Computed values

- FeB-type TiSi in Pnma: PBEsol (remark: doubtful: the average over energy may be far from the value at the Fermi level itself, and can even change the other way) electronic density of states near the Fermi level (within about 0.2 eV) 0.317 states/eV per atom
- Cu3Au-type TaIr₃, +1.5% biaxial strain in the (001) plane: SCAN electronic density of states near the Fermi level (within about 0.2 eV) 0.314 states/eV per atom, Fermi velocity averaged over the Fermi surface 6.677 10⁵ m/s, E_strained − E_unstrained 13.35 meV/atom, mean in-plane normal stress in the tension-positive convention 9.767 GPa
- SnPtTe₄ in P2/m, #10, -3% biaxial strain in the (010) plane: r2SCAN (remark: doubtful) electronic density of states near the Fermi level (within about 0.2 eV) 0.365 states/eV per atom
- RuWN2 in P4/mmm: WC electronic density of states near the Fermi level (within about 0.2 eV) 0.772 states/eV per atom, Fermi velocity averaged over the Fermi surface 3.814 10⁵ m/s